| Compound | Symmetry | Theory | Remark | E_surf [J/m²] |
|---|---|---|---|---|
| cubic lanthanum aluminum oxide (110) | - | r2SCAN | - | 1.65 |
| Al2Ca5As6 (120) | Pbam | r²SCAN+rVV10 | perhaps lowered by a distortion | 1.01 |
| NbKS5 (101) | P21/c | r2SCAN | - | 0.17 |
| ordered Mg0.8Cd0.2Se (11-20) | P3m1 | r²SCAN+rVV10 | - | 0.57 |